Compound  Space group  System  Functional  Remark  Result
amorphous Ga2O3  -  Ga atom (with a share of the trapped electrons; neighbours O at 1.90 and 1.95 Å; H at 1.68 Å; nearest metal Ga at 2.47 Å; 1.2 Å from the defect) at an O vacancy holding one H (charge -1; as H on metal; the missing O was bonded to 4 Ga; nearest metals Ga at 1.2 Å, Ga at 1.5 Å, Ga at 3.2 Å, Ga at 3.4 Å and Ga at 3.4 Å)  HSE06 ΔSCF on r²SCAN geometries  not checked against measurements; a learned potential made the glass; metals trap two of the electrons, and in HSE06 such forms are almost never as stable as charge +1; without the cell's charged background, about 0.2 eV higher per unit of positive charge  core-level Ga 2p binding-energy shift (relative to its element's mean in the defect-free film) -0.02 eV
amorphous Ta2O5 with 4.7 OH per nm²  -  reaction [C6H5N]H* + Ru(EtCp)2 → [C6H5N]Ru(EtCp)* + EtCpH (Ru(EtCp)2 = bis(ethylcyclopentadienyl)ruthenium) at a full inhibitor layer of aniline (bound by aniline + OH* → C6H6N* + H2O; 3.9 per nm²), 1.27 nm² cell  HSE06-D3(BJ)//r²SCAN+rVV10  not checked against measurements; a higher saddle may lie on the way; a spectator ligand has slipped on or left its metal; an unconfirmed saddle; one patch of a glass that a learned potential made; the slab has a lower form  transition-state energy (relative to the separated reactants) 3.36 eV; activation barrier (from the adsorbed state) 4.16 eV
oxygen-deficient antipolar Pbca ZrO2 with cation fractions of 12.5% Gd and 6.25% Ti compensated by vacancies at 3.12% of the oxygen positions  -  stress-free, one quasi-random Zr26Gd4Ti2O62 cell  LDA  not checked against measurements; the polar phase is strongly distorted  energy relative to the polar Pca21 phase 7.0 meV per formula unit
the reaction Mo(C6H6)2(g) + 2 SiH2I2(g) → MoSi2(s) + 2 C6H6(g) + 4 HI(g)  -  -  RPBE//rev-vdW-DF2  this method missed its lab check, putting depositions too far uphill  electronic reaction energy -0.80 eV; reaction free energy with each gas at 1 bar (200 °C) -2.76 eV; reaction free energy with each gas at 1 bar (300 °C) -3.13 eV; reaction free energy with each gas at 1 bar (400 °C) -3.51 eV
(La, Nb)-codoped t-ZrO2 (P42/nmc) with dopants on 6.25% and 6.25% of cation sites, respectively  -  stress-free, one quasi-random Zr28La2Nb2O64 cell  r²SCAN+rVV10  -  effective coordination number of O 3.2; mean bond length of O 2.145 Å
methyl-terminated amorphous SiO2 with residual OH (2.8 Si-CH3 and 1.4 OH per nm²), a model of SiOCH  -  reaction O-H* + acetone → O-(acetone·H)*, 1.45 nm² cell  r²SCAN+rVV10  not checked against measurements; one patch of a glass that a learned potential made; the slab may have a lower form  reaction energy (from the separated reactants to the adsorbed products) -0.48 eV
wurtzite ZnO  P63mc  vacancy of Zn next to interstitial H, charge 0, spin 1/2, about C1 symmetry, nucleus: O with 3 Zn at 2.00 to 2.01 Å, with the most spin  r²SCAN on HSE06 geometries  in a test radical the isotropic part was over 25% off the all-electron value  isotropic ¹⁷O hyperfine coupling a -59.2 MHz; axial ¹⁷O hyperfine coupling b (A∥ = a + 2b) -72.3 MHz
bare Ru(0001)  -  ordered monolayer of the phosphonic acid C12H27O3P (R-PO(OH)2 → RPO3* + H2, R = dodecyl)  optB88-vdW on rev-vdW-DF2 geometries  not checked against measurements; a small difference, which magnifies errors  reaction energy per added molecule (on going from 3.17 to 3.97 per nm², negative if favourable) -3.8 eV; reaction energy per added molecule (on going from 3.97 to 4.54 per nm², negative if favourable) -3.6 eV
monoclinic ZrO2  P21/c  zirconium-site scandium  DD-RSH-CAM  this charge state isn't settled  distance from the Sc atom to its nearest neighbour, O (charge -1) 2.07 Å; displacement of the Sc atom from the lattice site (charge -1) 0.03 Å
interstitial C near the interface of SiO2 on 4H-SiC(1-100)  -  0.1 Å into the amorphous SiO2 from interface 1, bonded to 1 C + 1 O + 1 Si at charge +2, bonded to 1 C + 3 Si at charge -2  HSE06  one site in one model  net spin moment (charge state 0) 0.00 μB; length of the C atom's shortest bond, to O (charge state 0) 1.212 Å; intrinsic atomic orbital (IAO) charge of the C atom (charge state 0) 0.06 e
SiH3Cl adsorbate on Mo3Si(110), Si-terminated  -  -  optB88-vdW//rev-vdW-DF2  the same calculation in rev-vdW-DF2 missed its lab check  adsorption energy (negative if bound) -1.43 eV; formation energy (against SiH4(g), HCl(g) and H2(g)) -2.22 eV
a-In–Ga–Zn–O with cation ratio In:Ga:Zn = 2:1:2  -  O atom (of a hydroxyl; neighbours Zn at 1.97 Å (which has 5 O), In at 2.25 Å (6 O); H at 0.983 Å; 0.98 Å from the defect) at interstitial H (charge +1; as a hydroxyl; nearest metals Ga at 2.3 Å, Zn at 2.5 Å, In at 2.5 Å, Ga at 2.6 Å and Zn at 2.9 Å), 1 eV broadening, energy scale calibrated to ZnO's measured peak  LAK with a full core hole on r²SCAN geometries  such values missed their lab check; a learned potential made the glass  onset of the O K-edge absorption (where the cross-section reaches 0.25 Mb) 533.42 eV; centroid of the O K-edge absorption (over 528 to 548 eV) 539.29 eV; peak energy of the O K-edge absorption (1st of 2 peaks) 537.3 eV; peak energy of the O K-edge absorption (2nd of 2 peaks) 543.7 eV
RuAl  Pm-3m  in shear on (110) along [1-10], other stresses relaxed  r2SCAN  -  volume change (at 21% shear strain) 1.7 %; volume change (at 23.5% shear strain) 2.1 %; volume change (at 24.5% shear strain) 2.3 %; volume change (at 25.4% shear strain) 2.5 %; volume change (at 26.2% shear strain) 2.6 %; volume change (at 28% shear strain) 2.9 %
gaseous MgCp(SH)⁻  -  doublet, anion of: (cyclopentadienyl)(sulfanyl)magnesium  ωB97X-D3(BJ)  -  shortest Mg-C distance (center to ligand) 2.437 Å; longest Mg-C distance (center to ligand) 2.506 Å; Mg-S distance 2.412 Å; Cp-Mg-S angle 122 degrees
silicon at the coincidence interface joining Ru(0001) to β-Si3N4(0001)  -  one solute atom per 1.58 nm², matched at 25:3 surface cells, rotated by 30°, Si3N4 strained by 2.6% and 2.6%  r2SCAN  not checked against measurements; an idealized interface, with no sites tried inside the Si3N4; includes a transfer of charge that parted faces wouldn't have  free-surface segregation energy from a substitutional site in bulk Ru (negative if bound) (solute on the Si3N4 fracture surface) 0.53 eV
SiHMe3 adsorbed on hydroxylated hexagonal La2O3(0001), with 10.0 OH per nm²  -  coverage 0.83 per nm², intact  HSE06-D3//r²SCAN+rVV10  not checked against measurements; one of several forms of this termination; the surface is metastable, as it has a lower form  adsorption energy (negative if bound) -0.71 eV
a-In–Ga–Zn–O with cation ratio In:Ga:Zn = 5:1:3  -  In atom (bonded to 5 O; 3.33 Å from the defect) at interstitial H (charge +1; as a hydroxyl; nearest metals In at 2.5 Å, In at 2.6 Å, In at 2.7 Å, In at 2.7 Å and In at 3.0 Å)  HSE06 on r²SCAN geometries  such values missed their lab check, which had only other elements; a learned potential made the glass; the sign means little, as η is near 1  quadrupole coupling C_Q of ¹¹⁵In -231 MHz
a-In-Zn-O (cation ratio In:Zn = 1:2)  -  In atom (bonded to 6 O; 2.81 Å from the defect) at an O vacancy holding two H (charge +2; as one H on metal and a hydroxyl; the missing O was bonded to 2 In and 2 Zn; nearest metals Zn at 2.0 Å, In at 2.1 Å, In at 2.6 Å, Zn at 3.0 Å and Zn at 3.0 Å)  LAK on r²SCAN geometries  such values missed their lab check, which had only other elements; a learned potential made the glass  quadrupole coupling C_Q of ¹¹⁵In -285 MHz
O atom adsorbed on the Co(0001) surface  -  -  r²SCAN+rVV10//rev-vdW-DF2  the same calculation in rev-vdW-DF2 missed its lab check  formation energy (against H2O(g) and H2(g)) -0.35 eV
the gas-phase dissociative electron attachment e⁻ + CClBrI → CClI⁻ + Br  -  -  PBE0-D3(BJ)//ωB97X-D3(BJ)  not checked against measurements  thermochemical threshold energy at 0 K 0.53 eV
the gas-phase reaction BiH2(NEt2) → BiH3 + EtN=CHMe  -  -  ωB97M(2)//PBE0-D3(BJ)  not checked against measurements  reaction enthalpy at 298 K 44.6 kJ/mol
amorphous InGaZnO4 bearing 6.9 OH groups per square nanometer  -  Si atom (in ClH2Si; bonded to 2 H and Cl, and to O of the surface) of reacted SiH2Cl2 (split into ClH2Si (on O) and Cl (on Ga)), coverage 0.86 per nm²  r²SCAN+rVV10  one small patch, and a learned potential made the glass; the surface is metastable, as it has a lower form; other products may be lower  shortest bond length Si-H 1.47 Å; longest bond length Si-H 1.48 Å; bond length Si-Cl 2.08 Å; bond length Si-O (to the surface) 1.63 Å; height above the adsorbate-free surface's top heavy atom 0.8 Å
[Sb(C4H3O6)(OH)]- in aqueous media  -  distorted trigonal pyramidal, singlet, ligand bound by 1 alcohol O and 1 carboxyl O, protonated at alcohol O; ligand, in any protonation state: L-tartrate  ωB97M-V/SMD//B3LYP-D4 with no outer waters  -  HOMO energy -9.736 eV; LUMO energy (may be a diffuse state) 0.393 eV; continuum solvation energy -330.9 kJ/mol; dipole moment (about the center of mass) 18.30 D
water-solvated [CrCl(OH)2(H2O)3] complex  -  octahedral, quartet  ωB97M-V/SMD//B3LYP-D4 with no outer waters  -  intrinsic atomic orbital charge on Cr 1.45 e; intrinsic atomic orbital charge on the Cl ligand -0.70 e; mean intrinsic atomic orbital charge per water ligand 0.15 e; mean intrinsic atomic orbital charge per hydroxide ligand -0.61 e; intrinsic atomic orbital charge on the most positive H 0.438 e; spin population on Cr 2.89
AsH3(ads) on clean Pt(111)  -  coverage 0.94 per nm², reacted: split into As (on Pt) and 3 × H (on Pt), 3 As-H bonds opened  r²SCAN+rVV10  this method missed its lab check; other products may be lower  reactive adsorption energy from the gas (negative if exothermic) -4.17 eV
wurtzite GaN  -  gallium-site silicon complexed with a nitrogen vacancy, net spin 1 μB at charge +1 and 0 μB at charge 0  HISS  the pair isn't bound at some charges; such values missed their lab check  vertical photoionization energy (electron release from charge 0) 1.79 eV; vertical emission energy if radiative (hole capture at charge 0) 2.26 eV
zinc substituting for hafnium near the interface of amorphous HfO2 on amorphous InGaZn4O7  -  1.0 Å into the amorphous HfO2 from interface 1, at a site bonded to 5 O  HSE06  one site in one model; a metastable level; the glass itself may hold the carrier; this method missed its lab check; includes rebonding  mass-weighted displacement ΔQ between the charge states (0/-1) 5.4 amu^½ Å
bare WC(0001), ending in W  -  reaction SiMe3(NMe2) → SiMe3* + NMe2* (SiMe3(NMe2) = (dimethylamino)trimethylsilane), 0.88 nm² cell  r²SCAN+rVV10  an unconfirmed saddle  lower bound on the transition state's imaginary frequency 118 cm-1
VSi2  P6222  anti-site disordering, long-range order parameter 0.90, where 1 is ordered and 0 random  PBEsol  -  density of states at the Fermi level 0.54 states/(eV atom); energy above the perfect crystal 0.106 eV/atom
Zr5AgPb3  P63/mcm  r2SCAN structure  LAK + Boltzmann transport with a constant mean free path  the same calculation in r2SCAN missed its lab check; the mean Hall coefficient's sign depends on the scattering that is assumed; so anisotropic that a polycrystal's value can lie far from the mean  ordinary weak-field Hall coefficient at 295 K (negative if electron-like) (field along a) -1.55 ×10⁻¹⁰ m³/C; ordinary weak-field Hall coefficient at 295 K (negative if electron-like) (field along c) -0.846 ×10⁻¹⁰ m³/C; ordinary weak-field Hall coefficient at 295 K (negative if electron-like) (averaged over directions) -1.32 ×10⁻¹⁰ m³/C
Si–N bond cleavage by HF together with H3O⁺ in the silicon nitride cluster model SiF3-N(SiH3)2 in aqueous solution  -  3 further explicit waters, etchant at 1 mol/L, its parts already together, associative path  r²SCAN-D4/SMD//B3LYP-D4  this method missed its lab check  Gibbs energy of the product complex relative to the separated reactants (25 °C) -34.5 kJ/mol
bare CoSi2(111) slab whose topmost trilayer is Si–Co–Si  -  B atom (in BCl2; bonded to 2 Cl, and to Co of the surface) of reacted BCl3 (split into BCl2 (on Co and Si) and Cl (on Co and Si)), coverage 0.91 per nm²  PBEsol ΔSCF on r²SCAN+rVV10 geometries  not checked against measurements; other products may be lower  core-level B 1s binding-energy shift (relative to B bonded to 3 Cl in gaseous BCl3, after adding the adsorbate-free surface's work function) -3.94 eV